Computed values

formula	symmetry	system	method	remark	result
MgHg2Cd2S5	Imm2	-	r2SCAN+SOC	-	calculated smallest direct gap 0.951 eV
Ta3Nb5Mo4	I4/mmm	-	SevenNet-l3i5 (machine-learned potential)	-	bulk modulus 203 GPa
Ba2SbZnN	P4/mmm	-	BEEF-vdW	-	energy of formation -0.35 eV per atom
YZr4O9	P1	at 5 GPa	r²SCAN	-	volume 11.9 Å³ per atom
InCuOS	R-3m	-	GGA-PBEsol	without LO-TO splitting	top optical phonon 447 cm⁻¹
W2SeS2Te	Cm	-	SCAN	doubtful: it includes the strain energy of another functional's geometry	energy of mixing from W2S3Te and W2Se3Te in the Imm2 structure 6.005 meV/atom
Zr3SeTe5	P3m1	-	r2SCAN+D3(BJ)	-	energy of formation -1.14 eV per atom
TaNbVN3	Cm	-	HSE	doubtful: it includes the strain energy of another functional's geometry	energy of formation -1.26 eV per atom